First-principles data

C4H8N2O3 (P21) (at 3 GPa) was studied in HSE06+D3, where its maximum distance from O to its first-shell neighbors equals 1.260 angstrom and its volume change equals -9.658 %.